First-principles data

gaseous TMCTS, name: 2,4,6,8-tetramethylcyclotetrasiloxane; binary-encounter-Bethe (BEB) theory on G0W0 levels//ωB97X-D3(BJ) (remark: not checked against measurements); total ionisation cross section σ_ion for 100 eV electrons 30.7 Å²; total ionisation cross section σ_ion for 200 eV electrons 24.5 Å²; total ionisation cross section σ_ion for 500 eV electrons 14.4 Å²; total ionisation cross section σ_ion for 1000 eV electrons 8.77 Å²
amorphous InGaZnO4 with a surface OH density of 6.9 nm⁻², band of the Ga-O stretch of OH bonded to Ga (one mode per cell) at the reacting site before the step O-Si(SiCl3)Cl2* + H2O → O-Si(SiCl3)Cl(OH)* + HCl (earlier: Si2Cl6 binds at O-H and loses Cl as HCl; SiCl3 = trichlorosilyl), cell covering 1.2 square nanometres; rev-vdW-DF2 (remark: not checked against measurements; one small patch, and a learned potential made the glass); IIR per cell (E ⊥ surface) 14 km/mol
Si-Br scission by OH⁻ (aq., Si(SiH3)3-Br cluster for post-halogen-etch Si), 6 extra explicit H2O, [etchant] = 1 M, direct route, no adduct; LC-ωPBE-D3(BJ)/SMD//B3LYP-D4 (remark: this method missed its lab check; rough, as its top isn't a saddle); free energy of activation ΔG_act (25 °C, max. rise from reactants or any prior minimum) 32.3 kJ mol⁻¹; log10(k_Eyring/s⁻¹) per bond at 25 °C with 1 mol/L etchant 7.1
monoclinic ZrO2(-111) hydroxylated to 2.3 terminal OH/nm² and 2.3 bridging OH/nm², with 2.3 H2O/nm², reaction O-H* + AlCl3 → O-AlCl2* + HCl (first ligand exchange), calculated in a cell of 1.33 square nanometers; transition-state theory on HSE06-D3(BJ)//r2SCAN+rVV10 (remark: r2SCAN+rVV10 missed its lab check on barriers; a higher saddle may lie on the way; other bonds change too; the products lie above the transition state); common logarithm of the rate coefficient in s⁻¹ for reaction from the adsorbed state at T = 100 °C -2.9; common logarithm of the rate coefficient in s⁻¹ for reaction from the adsorbed state at T = 200 °C 0.3; common logarithm of the rate coefficient in s⁻¹ for reaction from the adsorbed state at T = 300 °C 2.5; common logarithm of the rate coefficient in s⁻¹ for reaction from the adsorbed state at T = 400 °C 4.0
a-In–Ga–Zn–O with cation ratio In:Ga:Zn = 1:1:4, Zn atom (bonded to 4 O; 3.24 Å from the defect) at an O vacancy holding two H (charge +2; as one H on metal and a hydroxyl; the missing O was bonded to 2 In and 2 Zn; nearest metals In at 1.9 Å, Zn at 2.1 Å, Zn at 2.2 Å, Ga at 3.1 Å and In at 3.2 Å); LAK on r2SCAN geometries (remark: such values missed their lab check; a learned potential made the glass); ⁶⁷Zn NQCC (C_Q) 40.0 MHz
diffusion of the pair of substitutional B and a vacancy on Si sites along the Σ11 (113)[1-10] symmetric tilt grain boundary in fluorite NiSi2; r2SCAN (remark: not checked against measurements); migration barrier along [1-10] 1.27 eV; migration barrier along [33-2] 2.78 eV
C (Fd-3m), N on C's site next to a vacancy of C, net spin 0 μB at charge +1 and 1 μB at charge 0; HISS + one-dimensional multiphonon theory with HSE06 coupling (remark: may be a broken-symmetry spin state; other routes probably dominate; such values missed their lab check badly, and real capture can be far faster); direct multiphonon-emission cross section for valence-band hole capture at 300 K, q = 0 2e-21 cm²
oxygen vacancy near the interface between Al2O3 and In-terminated InP(001), 1.1 Å into the amorphous Al2O3 from interface 1, the upper cation-terminated (001) face of InP against Al2O3, total charge +1, reaction: H in the O vacancy → the vacancy + H on a nearby anion; HSE06 (remark: one path at one site in one model; the products have a lower arrangement; the end differs between HSE06 and r2SCAN; not checked against measurements); reverse activation energy 0.31 eV; reaction energy, ΔE 0.48 eV